DFT results

* Bi4S3Se3, sheet: vdW-DF2 ionisation energy 6.52 eV
* chalcopyrite beryllium silicon nitride, +1.6% strain along the [001] axis, no transverse cell relaxation: HSE06@PBE calculated electronic band gap 4.90 eV